PBE run on HfSe2, 2D sheet finished: electron affinity χ = 4.94 eV